We ran r2SCAN meta-GGA on the barium gallium nitride Ba₃Ga₂N₄ [Pnna, #52] and found that its theoretical density is 6.15 g/cm³, its signed distance to the hull of all other phases (positive above) is -21 meV atom⁻¹ and its E_coh is 4.16 eV atom⁻¹. Experiment gives Ba3Ga2N4 (Pnna) a density of 6.148 g/cm³ (orthorhombic, calculated from X-ray cell). We ran r2SCAN+rVV10 on BiSbO2I2 [P4mm] and found that its theoretical density is 7.18 g/cm³, its signed distance to the hull of all other phases (positive above) is 51 meV atom⁻¹ and its E_coh is 3.33 eV atom⁻¹. When the lutetium gallium selenide LuGaSe₂ [R3m, #160] is calculated with r2SCAN meta-GGA, the theoretical density is 6.43 g/cm³ and the E_coh is 4.37 eV atom⁻¹. When SiPCl [Pmn2₁, #31] is calculated with r2SCAN+D4, the theoretical density is 2.29 g/cm³. When HfAu2Zn [Fm-3m] is calculated with r2SCAN meta-GGA, the theoretical density is 15.16 g/cm³, the signed distance to the hull of all other phases (positive above) is 10 meV atom⁻¹, the E_coh is 4.13 eV atom⁻¹ and the total density of states (TDOS) at E_F is 0.38 per eV per atom. We ran r2SCAN+D4 on Ta₂OTe₄Br₁₀ [P1̄, #2] and found that its theoretical density is 5.16 g/cm³ and its signed distance to the hull of all other phases (positive above) is 2 meV atom⁻¹. We ran r2SCAN+rVV10 on TaO2F [Cc] and found that its theoretical density is 6.95 g/cm³, its signed distance to the hull of all other phases (positive above) is 17 meV atom⁻¹ and its E_coh is 6.99 eV atom⁻¹. When LiCuBe [Imma] is calculated with GGA-PBE, the theoretical density is 3.76 g/cm³, the signed distance to the hull of all other phases (positive above) is 60 meV atom⁻¹, the E_coh is 2.98 eV atom⁻¹ and the total density of states (TDOS) at E_F is 0.29 per eV per atom. When the ruthenium osmium silicide RuOs₃Si₄ [R3, #146] is calculated with r2SCAN meta-GGA, the theoretical density is 12.20 g/cm³, the signed distance to the hull of all other phases (positive above) is -2 meV atom⁻¹ and the E_coh is 6.62 eV atom⁻¹. When LaInSn₂ intermetallic [P4/mmm, #123] is calculated with r2SCAN meta-GGA, the theoretical density is 7.42 g/cm³, the signed distance to the hull of all other phases (positive above) is -10 meV atom⁻¹ and the total density of states (TDOS) at E_F is 0.46 per eV per atom. We ran r2SCAN meta-GGA on the sodium barium manganese hydride NaBa₂MnH₆ [Fm3̄m, #225] and found that its theoretical density is 4.19 g/cm³, its signed distance to the hull of all other phases (positive above) is 58 meV atom⁻¹, its E_coh is 2.65 eV atom⁻¹ and its total density of states (TDOS) at E_F is 0.26 per eV per atom. When GePS [Cmcm, #63] is calculated with r2SCAN meta-GGA, the theoretical density is 3.12 g/cm³, the signed distance to the hull of all other phases (positive above) is 107 meV atom⁻¹ and the E_coh is 3.53 eV atom⁻¹. We ran r2SCAN+rVV10 on LiYZnTe3 [Cmc21] and found that its theoretical density is 4.98 g/cm³ and its E_coh is 3.66 eV atom⁻¹. When HgNbS2 [Pmc21] is calculated with r2SCAN+rVV10, the theoretical density is 6.93 g/cm³, the E_coh is 4.36 eV atom⁻¹ and the total density of states (TDOS) at E_F is 0.499 per eV per atom. We ran r2SCAN meta-GGA on Zr₂O₂TeS [P4mm, #99] and found that its theoretical density is 5.71 g/cm³ and its E_coh is 6.23 eV atom⁻¹. When Tl2TaMoS4 [P-6m2] is calculated with rev-vdW-DF2, the theoretical density is 7.74 g/cm³, the signed distance to the hull of all other phases (positive above) is 35 meV atom⁻¹ and the total density of states (TDOS) at E_F is 0.25 per eV per atom. When YBC [Cmcm, #63] is calculated with GGA-PBEsol, the theoretical density is 4.92 g/cm³ and the total density of states (TDOS) at E_F is 0.18 per eV per atom. We ran GGA-PBEsol on the erbium scandium oxide Er₅Sc₁₁O₂₄ [P1̄, #2] and found that its theoretical density is 5.71 g/cm³. We ran r2SCAN meta-GGA on ordered Rb₀.₅K₀.₅Sn₂ [Imm2, #44] and found that its theoretical density is 4.87 g/cm³, its signed distance to the hull of all other phases (positive above) is 50 meV atom⁻¹, its E_coh is 2.66 eV atom⁻¹ and its total density of states (TDOS) at E_F is 0.42 per eV per atom. We ran r2SCAN+rVV10 on K4Sr2Sb2O [I4/mmm] and found that its theoretical density is 3.65 g/cm³ and its E_coh is 2.99 eV atom⁻¹. When the lithium nickel iron oxide Li₄Ni₃FeO₈ [R3̄m, #166] is calculated with r2SCAN+U, the theoretical density is 4.71 g/cm³, the signed distance to the hull of all other phases (positive above) is 35 meV atom⁻¹ and the total density of states (TDOS) at E_F is 0.06 per eV per atom. We ran r2SCAN+rVV10 on RbPtTl4Te2 [P4/mmm] and found that its theoretical density is 8.67 g/cm³, its signed distance to the hull of all other phases (positive above) is 82 meV atom⁻¹, its E_coh is 3.05 eV atom⁻¹ and its total density of states (TDOS) at E_F is 0.27 per eV per atom. When the francium aluminum oxide FrAl₃O₅ [C2/c, #15] is calculated with r2SCAN meta-GGA, the theoretical density is 4.13 g/cm³ and the signed distance to the hull of all other phases (positive above) is 47 meV atom⁻¹. We ran r2SCAN meta-GGA on PdZr2SeS3 [Pm] and found that its theoretical density is 5.06 g/cm³, its signed distance to the hull of all other phases (positive above) is 43 meV atom⁻¹ and its E_coh is 5.29 eV atom⁻¹. When the mercury platinum telluride HgPt₂Te₂ [R3̄m, #166] is calculated with r2SCAN+rVV10, the theoretical density is 12.37 g/cm³, the signed distance to the hull of all other phases (positive above) is 127 meV atom⁻¹, the E_coh is 3.80 eV atom⁻¹ and the total density of states (TDOS) at E_F is 0.46 per eV per atom. When LiYAl₂ intermetallic [P4/mmm, #123] is calculated with r2SCAN meta-GGA, the theoretical density is 3.08 g/cm³, the E_coh is 3.49 eV atom⁻¹ and the total density of states (TDOS) at E_F is 0.547 per eV per atom. We ran PBE+D3 on ordered SbBr₁.₅Cl₁.₅ [R3, #146] and found that its theoretical density is 3.76 g/cm³. When TlSb2 [Imma] is calculated with r2SCAN meta-GGA, the theoretical density is 7.80 g/cm³, the E_coh is 2.29 eV atom⁻¹ and the total density of states (TDOS) at E_F is 0.513 per eV per atom. We ran r2SCAN meta-GGA on Hf(CN2)2 [C2/m] and found that its theoretical density is 4.71 g/cm³, its signed distance to the hull of all other phases (positive above) is 116 meV atom⁻¹ and its E_coh is 6.36 eV atom⁻¹. When BaSrMgTeO6 [F-43m] is calculated with r2SCAN meta-GGA, the theoretical density is 6.05 g/cm³, the signed distance to the hull of all other phases (positive above) is 7 meV atom⁻¹ and the E_coh is 5.01 eV atom⁻¹. When CsNb3Te6 [P-1] is calculated with r2SCAN meta-GGA, the theoretical density is 5.43 g/cm³, the signed distance to the hull of all other phases (positive above) is 5 meV atom⁻¹, the E_coh is 4.06 eV atom⁻¹ and the total density of states (TDOS) at E_F is 0.28 per eV per atom. We ran r2SCAN meta-GGA on Hg2Nb2O7 [I41md] and found that its theoretical density is 8.02 g/cm³, its signed distance to the hull of all other phases (positive above) is -13 meV atom⁻¹ and its E_coh is 5.07 eV atom⁻¹.